SrSnS2 (#144) by r²SCAN+rVV10 → net magnetic moment 0.0 μB/atom
NaBa2NH2 (P-3m1) by r²SCAN+rVV10 → net magnetic moment 0.0 μB/atom